Calculated properties

gaseous Hf(C11H23N2)(C5Me5)(Me)2 (C11H23N2 has SMILES CCN=C([N-]C(C)(C)C)C(C)(C)C), from the crystal with space group P21/c, 4 formula units per primitive cell, hypothetical packing copied from the Zr analogue, an ordered model of a disordered crystal
functional: rev-vdW-DF2
net dipole moment: 2.94 D
mean r(Hf–N): 2.260 Å
mean r(Hf–C): 2.461 Å

a-InZnO (In:Zn = 1:2), H atom (neighbours Zn at 1.66 Å (which has 3 O), In at 2.37 Å (5 O); nearest O at 2.57 and 2.64 Å) at an O vacancy with one H 2.5 Å away (charge -1; as H on metal; the missing O was bonded to 1 In and 3 Zn; the metals nearest to the vacant site are In at 1.6 Å, Zn at 1.8 Å, Zn at 1.8 Å, Zn at 2.1 Å and In at 3.4 Å)
functional: r²SCAN
remark: such values missed their lab check, which had only other elements; a learned potential made the glass; it may ionize in a larger cell; metals trap two of the electrons, and in HSE06 such forms are almost never as stable as charge +1
electric quadrupole coupling constant C_Q of the ²H nucleus: 0.048 MHz
asymmetry parameter η of the electric field gradient tensor: 0.14

orthorhombic antimony selenide, As_{Se} defect, on the 4c site with 5 Sb neighbours at a mean 3.00 Å, with the pure elements as reservoirs
functional: HSE06
remark: an unsure finite-size correction; not checked against measurements
formation energy E_f of the defect with charge +5 for a Fermi level at the top of the valence band: -1.08 eV

AlCl2I on the Al-terminated (10-11) surface of Ni2Al3
functional: RPBE//rev-vdW-DF2
remark: the same calculation in rev-vdW-DF2 missed its lab check on binding energies
free energy of adsorption with harmonic vibrational contributions at 200 °C and 10 Pa: -0.57 eV
free energy of adsorption with harmonic vibrational contributions at 300 °C and 10 Pa: -0.31 eV
free energy of adsorption with harmonic vibrational contributions at 400 °C and 10 Pa: -0.05 eV

monoclinic hafnium oxide (P2_1/c, #14), Zr_{Hf}-Cu_{i} pair, charge +2, spin 1/2, about C1 symmetry, nucleus: Hf with 7 O at 2.04 to 2.23 Å and 1 Cu at 2.55 Å, 2.55 Å from the atom with the most spin, the lower in isotropic coupling's size of 2 such
functional: HSE06
net unpaired spin inside the atomic Voronoi polyhedron: -0.005 electrons
d-orbital spin population in the atom's PAW sphere: -0.004 electrons

otherwise H-terminated diamond(001)-(2×1) surface, reaction PH3(g) → PH2* + H* (dissociative adsorption) at the two atoms of one dimer (bare C and bare C), 1.01 nm² cell
functional: rev-vdW-DF2//r2SCAN+rVV10
remark: not checked against measurements
adsorption energy before reaction, E(adsorbed) − E(separated): -0.22 eV
reaction energy with the separated reactants as the zero of energy, to the product: -2.99 eV

gaseous PMe2(NEtMe), name: (ethylmethylamino)dimethylphosphine
functional: G0W0@ωB97X-D3(BJ)//ωB97X-D3(BJ)
electron binding energy of occupied level 1, numbered downward from the highest with degenerate levels taken together: 8.5 eV
electron binding energy of occupied level 2, numbered downward from the highest with degenerate levels taken together: 8.5 eV
electron binding energy of occupied level 3, numbered downward from the highest with degenerate levels taken together: 11.8 eV
electron binding energy of occupied level 4, numbered downward from the highest with degenerate levels taken together: 12.0 eV
electron binding energy of occupied level 5, numbered downward from the highest with degenerate levels taken together: 12.5 eV
electron binding energy of occupied level 6, numbered downward from the highest with degenerate levels taken together: 13.2 eV

aluminum nitride, Ti_{Al}-Y_{Al} pair, charge +1
functional: r²SCAN
remark: such values missed their lab check
defect-induced change in the 1s binding energy of one nitrogen atom 4.3 Å from the center of the defect (initial-state model, relative to the perfect crystal): 0.81 eV